Crystal; System; Theory; Remark; +1/-1 CTL with respect to the VBM of Si [eV]; E_c − E(+1/-1), Si [eV]; +1/-1 CTL referenced to the VBM of amorphous SiO2 [eV]; Conduction band minimum of amorphous SiO2 minus the (+1/-1) charge transition level [eV]
interstitial H near the SiO2/Si(111) interface; distance to interface 1 = 0.1 Å, in a-SiO2, CN(Si) = 2 at q = +1, CN(Si) = 1 at q = -1; HSE06; "one site in one model; this method missed its lab check"; 0.71; 0.42; 4.21; 3.26